Simulation summary

r2SCAN meta-GGA gives a (011̄3)-oriented surface of GaCu₄Mn (#164) a surface energy σ of 1.14 J/m².

r2SCAN meta-GGA predicts that a (010)-oriented surface of AlMoB MAB phase has a surface energy σ of 1.96 J/m².

r2SCAN+rVV10 predicts that a (21̄0)-oriented surface of WMgNa₄O₆ (#2) has a surface energy σ of 0.96 J/m².

r2SCAN meta-GGA gives a (100)-oriented surface of AuBiCeCaO₆ (#6) a surface energy σ of 0.85 J/m².

r2SCAN meta-GGA gives the (11-21) surface of beta-Nb2C (P-31m) a surface energy σ of 2.70 J/m².

r2SCAN+U predicts that a (111)-oriented surface of PdMn₃F₈ (#3) (remark: may be polar) has a surface energy σ of 0.62 J/m².

r2SCAN meta-GGA predicts that the (01-12) surface of Li3Pm2TlSn (R3m) has a surface energy σ of 0.78 J/m².

r2SCAN meta-GGA gives a (103)-oriented surface of GaMn₂YGe (#107) a surface energy σ of 1.22 J/m².

r2SCAN+rVV10 gives a (112̄3)-oriented surface of Tb₂OI₂ (#166) a surface energy σ of 0.35 J/m².

r2SCAN meta-GGA gives the (110) surface of zinc-blende CdS (F-43m) a surface energy σ of 0.46 J/m².

r2SCAN meta-GGA predicts that the (011) surface of K8Ag2MoS8 (P2/c) (remark: perhaps lowered by a distortion) has a surface energy σ of 0.18 J/m².

r2SCAN+rVV10 gives a (011)-oriented surface of tellurium(IV) oxide (#19) a surface energy σ of 0.53 J/m².

r2SCAN meta-GGA gives a (111̄)-oriented surface of Ga₇Ni₁₂GeAs₄ (#6) (nonmagnetic calculation) a surface energy σ of 1.45 J/m².

r2SCAN+rVV10 gives a (100)-oriented surface of Ru₂OBr₂Cl₄ (#8) (remark: may be polar) a surface energy σ of 0.15 J/m².

r2SCAN meta-GGA predicts that a (101̄0)-oriented surface of TiSc₆Sr₇O₁₈ (#148) has a surface energy σ of 1.29 J/m².

r2SCAN meta-GGA predicts that the (11-21) surface of Ti11CrAl6N6 (P31m) has a surface energy σ of 2.02 J/m².